## Ba2RhAu (R3m, No. 160)
SCAN results
remark: doubtful
Fermi velocity averaged over the Fermi surface: 1.938 10⁵ m/s